crystal & case & method & remark & γ$_{surf}$ (mean of both faces) [J/m2] & excess energy over the monoclinic bulk crystal (space group P21/c) [meV per cation] & absolute electrostatic potential energy difference between the vacuum regions on either side of the slab [eV] \\
\hline
substrate-free HfO$_{2}$ film 3 cation layers thick, cut parallel to the (111) plane of the monoclinic P21/c crystal & bare surfaces & HSE06 on r2SCAN+rVV10 geometries & not checked against measurements & 1.33 & 672.4 & 0.00 \\